{"compound": "a Si dangling bond (backed by two C and one N) with As in place of the Si near the interface of nitrided SiO2 on 4H-SiC(11-20)", "system": "0.7 Å into the 4H-SiC from interface 2", "method": "HSE06", "remark": "one site in one model; this method missed its lab check", "Fermi-contact term A_iso for As-75, atom of highest spin density, q = +1 [MHz]": 1066.6}